{"compound": "solid Cu4Ni2(dmae)4(acac)2(OH)2Cl4", "system": "molecular crystal, space group P21/c, 2 formula units per primitive cell", "method": "rev-vdW-DF2", "remark": "the crystal's electronic state is unsure", "closest intermolecular C···H contact [angstrom]": 2.67, "closest approach of hydrogen atoms in different molecules [angstrom]": 2.21}